Simulation summary

Crystal	Symmetry	Case	Method	Result
LiHZnCO4	Pmn2_1	-	hybrid DFT (HSE06)	unit-cell parameter a 3.355 Å; length of lattice vector b 5.310 Å; lattice parameter c 9.516 Å
Li2Ta2Se3S	P3m1	P substituting for Se (site 3 of 3), 1 in 12	r²SCAN+D3(BJ)	calculated largest spacing between adjacent energy levels near the Fermi level 0.738 eV; calculated HOMO-LUMO gap 0.000 eV